{"compound": "Ni2LaGe2 (103)", "space_group": "I4/mmm", "system": "terminated by Ni over Ge", "method": "r²SCAN", "outward shift δz of outer Ni atoms with respect to mid-slab [Å]": -0.51}
{"compound": "PdScY (100)", "space_group": "Pnma", "system": "terminated by Y over Sc", "method": "r²SCAN", "outward shift δz of outer Y atoms with respect to mid-slab [Å]": -0.23}
{"compound": "Pd3Te2 (100)", "space_group": "Cmcm", "system": "terminated by Pd3Te2 over Pd3Te2", "method": "r²SCAN", "outward shift δz of outer Pd atoms with respect to mid-slab [Å]": -0.46}
{"compound": "HoTeO3Cl (101)", "space_group": "Pnma", "system": "terminated by O over Te and Cl", "method": "r²SCAN", "outward shift δz of outer O atoms with respect to mid-slab [Å]": -0.26}